First-principles data

| formula | system | theory | remark | segregation energy from substitutional solution in bulk rhodium (negative when the solute is bound) [eV] |
|---|---|---|---|---|
| Mo at the Σ11 (113)[1-10] symmetric tilt grain boundary in fcc Rh | substituting for Rh 2.3 Å from the boundary plane, one solute atom per 0.84 nm² | DFT-r2SCAN | this method missed its lab check | -0.01 |